First-principles data

According to HSE06, tetragonal P42/nmc HfO2 with Yb substituting 6.25% of the cation sites and charge-compensating vacancies on 1.56% of the O sites (stress-free, one quasi-random Hf30Yb2O63 cell) (remark: not checked against measurements; the tetragonal cell is distorted, and is tetragonal only on average) has a shortest pseudocubic lattice parameter of 5.077 Å, an intermediate pseudocubic lattice parameter of 5.098 Å and a longest pseudocubic lattice parameter of 5.175 Å.
According to r2SCAN+rVV10, tetragonal (P42/nmc) ZrO2 with Lu on 3.12% of the cation sites and Nb on 3.12% of the cation sites (stress-free, one quasi-random Zr30LuNbO64 cell) (remark: not checked against measurements) has a shortest pseudocubic lattice parameter of 5.082 Å, an intermediate pseudocubic lattice parameter of 5.086 Å and a longest pseudocubic lattice parameter of 5.203 Å.